Simulation summary

compound	symmetry	system	theory	remark	mean atomic volume [Å³ per atom]
tetragonal PbCu2PAs	No. 99	-	DFT-PBE	-	21.4
tetragonal Bi2SnSr	No. 139	+0.8% strain applied along the [110] axis	BLYP	doubtful: it relaxed to a cell whose proportions differ from the given one's by over 8%	37.7
MgCd2Te3	P3m1	+2.4% uniaxial strain along [11-20]	MACE-MPA-0 (machine-learned potential)	-	36.3
ScGaN2	P3m1	+2% biaxial strain in the (11-20) plane	DFT-PBE	-	13.5
tetragonal SnCs2BrClI4	No. 107	-	DFT (LDA)	-	35.7
LaAlSi	I41md	+2% biaxial strain in the (001) plane	DFT (r2SCAN)	-	23.6
rhombohedral SnGe4S5	No. 160	-	DFT-PBEsol	-	20.1
Sc3Co2Si3	Cmcm	at 10 GPa	DFT-PBEsol	-	14.3